DFT results

Task: estimate the r²SCAN result for Nb₂₂Se₅S₆ in C2/m.
Answer: bulk modulus 95 GPa

Q: What does r2SCAN+rVV10 give for AlTi2Se4 in C2/m?
A: The bulk modulus is 76 GPa.

Q: What does r²SCAN give for GdHS in P6̄m2?
A: The bulk modulus is 94 GPa.

Task: estimate the r2SCAN+rVV10 result for PtLiRb₂F₅ in P4/mmm.
Answer: bulk modulus 44 GPa